First-principles data

## tantalum arsenide (TaAs) (space group I4₁md), (001) facet
RPBE results
remark: on the Ta side of (001), next to Ta, at a higher saddle than the lowest, with the bond at 1.37 Å
transition-state energy for splitting CO2 in RPBE: -1.85 eV

## Ce₂CoCuGe₄(001) surface (space group Amm2)
RPBE results
remark: on the first side of (001), C next to Ce and Ge, O to Ce, at a higher saddle than the lowest, with the bond at 1.30 Å
transition-state energy for splitting CO2 in RPBE: 0.41 eV

## zinc-blende indium arsenide(110) surface (space group F-43m)
RPBE results
remark: on (110), C next to In, O to As and In, at a higher saddle than the lowest, with the bond at 1.71 Å
transition-state energy for splitting CO2 in RPBE: 2.43 eV

## MnCo₇(111) surface (space group Fm-3m)
RPBE results
remark: on the Co side of (111), next to Co, at a higher saddle than the lowest, with the bond at 1.55 Å
transition-state energy for splitting CO2 in RPBE: 0.78 eV

## TiGa₂(116) surface (space group I4₁/amd)
RPBE results
remark: on (116), C next to Ga and Ti, O to Ti, at a higher saddle than the lowest, with the bond at 1.34 Å
transition-state energy for splitting CO2 in RPBE: 0.33 eV